First-principles data

Within HSE06 hybrid DFT, Bi2 Ge1 S1 Te3 in #160 (remark: doubtful: the step to a band edge, which was taken from another method's bands, may not hold here) is found to have a calculated band gap of 0.00 eV.